{"compound": "monoclinic Ta2VO6", "space_group": "C2/m, no. 12", "system": "at 300 K", "method": "r2SCAN+U", "cubic-to-harmonic force ratio in percent at classical thermal displacements": 15, "four-phonon percentage of the total scattering rate of heat-carrying phonons": 7, "coherences' conductivity κ_C as a percentage of total lattice thermal conductivity": 6}